Calculations on Hf$_{6}$NO [R-3, #148] with DFT (r2SCAN) yield an average Hf Bader charge of 0.59 e, an average O Bader charge of -1.52 e and an average N Bader charge of -2.01 e.

Calculations on cubic BAs [F-43m] with r²SCAN shifted to the HSE06 gap yield a zero-frequency electronic refractive index of 2.91, an electronic dielectric constant of 8.50, a refractive index n (λ = 589 nm) of 3.06, an E$_{onset}$ (direct absorption, α = 1/μm) of 4.11 eV, a calculated E$_{onset}$ − E$_{g}$ of 2.28 eV and an E$_{onset}$ (direct absorption, α = 10/μm) of 4.20 eV. When it is measured, the refractive index is 3.29 (zincblende, 298 K).

With DFT (r2SCAN), we obtain for IrMgSn [P4/nmm, #129] a shortest Ir–Sn bond length of 2.72 Å and a shortest Mg–Ir bond length of 2.75 Å.

With r²SCAN shifted to the HSE06 gap, we obtain for F$_{7}$Rb$_{2}$TlZn$_{2}$ [I4/mmm, #139] a zero-frequency electronic refractive index of 1.62, an electronic dielectric constant of 2.63, a refractive index n (λ = 589 nm) of 1.64, a long-wavelength refractive-index anisotropy of 0.003, a 589 nm birefringence of 0.004 and an Abbe number of 48.

With hybrid DFT (HSE06), we obtain for O$_{13}$Sr$_{2}$Ti$_{6}$ [C2/m, #12] a calculated smallest direct band-gap energy E$_{g}$,dir of 1.46 eV.

With DFT (r2SCAN), we obtain for CoIrNi$_{2}$ [Pmm2, #25] a formation energy of 0.02 eV per atom.

With DFT (r2SCAN), we obtain for Ge$_{2}$La$_{2}$Zn [C2/m, #12] a N_5d(E$_{F}$) of La in states/(eV·La atom) of 0.76, a N_4f(E$_{F}$) of La in states/(eV·La atom) of 0.061, a N_3d(E$_{F}$) of Zn in states/(eV·Zn atom) of 0.009, a N_4s(E$_{F}$) of Ge in states/(eV·Ge atom) of 0.009 and a N_4p(E$_{F}$) of Ge in states/(eV·Ge atom) of 0.13.

With DFT (r2SCAN), we obtain for La$_{3}$Ni$_{2}$Sn$_{2}$ [Immm, #71] a number of electrons in occupied 5s states per Sn atom of 1.3, a band center ε_5s − E$_{F}$ of occupied Sn states of -7.31 eV, a number of electrons in occupied 5p states per Sn atom of 3.0 and a band center ε_5p − E$_{F}$ of occupied Sn states of -1.88 eV.

With DFT (r2SCAN), we obtain for Au$_{5}$Ca$_{2}$Sn [I4mm, #107] a main component V$_{zz}$ of the EFG tensor at Ca of 1.12 ×10²¹ V/m², a η of the EFG at Ca of 0.83, a Ca NQCC (absolute value) of 1.10 MHz, a highest nuclear quadrupole resonance frequency of calcium of 0.219 MHz, a main component V$_{zz}$ of the EFG tensor at Sn of 3.75 ×10²¹ V/m² and a η of the EFG at Sn of 0.00.

Calculations on AuIn$_{4}$Ir$_{2}$ [R-3m, #166] with DFT (r2SCAN) yield an atomic volume of 21.4 Å³/atom.

Calculations on SrZnF4 [Cmc21] with DFT (r2SCAN) yield a hull distance of 15 meV atom⁻¹, a cohesive energy of the solid of 4.53 eV per atom and a density of 4.64 g cm⁻³.

With DFT (r2SCAN), we obtain for Ir$_{5}$MoZr$_{6}$ [Cmmm, #65] a σ$_{abs}$/V for a small spherical nanoparticle in water at λ = 400–700 nm of 12 μm²/μm³ and a σ$_{abs}$/V for a small spherical nanoparticle in water at λ = 700–1350 nm of 5.5 μm²/μm³.